Calculated properties

bare Mo(110), reaction Ta(NMe2)5 → TaC8H23N4* + C2H6N* + H* (in which further bonds part too; Ta(NMe2)5 = pentakis(dimethylamido)tantalum), 1.12 nm² cell by RPBE//r2SCAN+rVV10 (remark: r2SCAN+rVV10 missed its lab check on barriers; a lower path may exist; other bonds change too; the adsorbed molecule has a nearly broken bond) → reaction barrier from the adsorbed state 0.38 eV
gas-phase reaction AsH2(OMe) → AsH3 + HCHO by CCSD(T)//PBE0-D3(BJ) (remark: not checked against measurements) → ΔH‡_298K for a single step 297.7 kJ mol⁻¹
amorphous oxide with a metal composition of In:Ga:Zn = 4:1:1, In atom (bonded to 5 O and 1 H; to 6 O without the defect; 1.93 Å from the defect) at an O vacancy holding one H (charge -1; as H on metal; the missing O was bonded to 2 In and 2 Ga; nearest metals Ga at 1.8 Å, Ga at 2.2 Å, In at 2.3 Å, In at 2.3 Å and Ga at 3.4 Å) by LAK on r2SCAN geometries (remark: such values missed their lab check, which had only other elements; a learned potential made the glass; the structure isn't a minimum in HSE06; it may ionize in a larger cell; metals trap two of the electrons, and in HSE06 such forms are almost never as stable as charge +1) → ¹¹⁵In nuclear quadrupole coupling constant (C_Q) 168 MHz
bare TiN(100), surface Ti atom (bonded to 5 N, and to N of the adsorbate; level with the adsorbate-free surface's top heavy atom; one of 3 alike) beside adsorbed atomic N, coverage 0.86 per nm² by PBEsol ΔSCF on r2SCAN+rVV10 geometries (remark: its lab check passed, but had no case like this; its calibration, in a metal, may not carry over; a bond of the surface opens) → Ti 2p3/2 core-level binding energy (CLBE, Fermi-level reference, aligned to one measured peak) 454.88 eV